Simulation summary

According to LAK on r2SCAN geometries, a Zn atom (bonded to 4 O; 3.60 Å from the defect) at an O vacancy holding one H (charge +1; as H on metal; the missing O was bonded to 1 In, 1 Ga and 1 Zn; nearest metals In at 2.0 Å, Zn at 2.0 Å, Ga at 3.4 Å, In at 3.6 Å and Zn at 4.1 Å) in low-density a-InGaZnO$_4$ (ρ = 4.75 g/cm³) (remark: such values missed their lab check; a learned potential made the glass) has a quadrupole coupling C_Q of ⁶⁷Zn of 17.9 MHz.
According to r2SCAN meta-GGA, a Zn atom (bonded to 5 O; 3.93 Å from the defect) at an O vacancy (charge +2; the missing O was bonded to 2 Ga and 1 Zn; nearest metals Zn at 2.7 Å, Ga at 2.7 Å, Ga at 3.1 Å, Zn at 3.7 Å and Ga at 3.8 Å) in amorphous oxide of Ga and Zn in the atomic ratio 1:1 (remark: such values missed their lab check; a learned potential made the glass) has a quadrupole coupling C_Q of ⁶⁷Zn of -26.7 MHz and a field-gradient asymmetry η of 0.36.
At the HSE06 on r2SCAN geometries level, a Zn atom (bonded to 4 O at 1.91 to 2.03 Å) in amorphous In-Ga-Zn oxide (In:Ga:Zn = 1:3:6) (defect-free, quenched sample 4) (remark: such values missed their lab check; a learned potential made the glass) shows a quadrupole coupling C_Q of ⁶⁷Zn of 23.9 MHz.
According to HSE06 on r2SCAN geometries, a Zn atom (bonded to 4 O at 1.93 to 2.05 Å) (the higher in coupling of 2 such) in amorphous indium gallium zinc oxide with an atomic ratio of In:Ga:Zn = 1:3:2 (undefected host, quenched structure no. 2) (remark: such values missed their lab check; a learned potential made the glass) has a quadrupole coupling C_Q of ⁶⁷Zn of 25.9 MHz.